Formula & Symmetry & Functional & Remark & Cell volume per atom [Å³/atom] \\
\hline
intermetallic Y$_{2}$PdInSn$_{4}$ & P4/mmm & PET-OMat-S (machine-learned potential) & - & 24.1 \\
W$_{2}$Nb$_{2}$S$_{7}$Se & Pm & GFN1-xTB (tight binding) & doubtful: this method may have relaxed the cell to another structure than the given one & 16.8 \\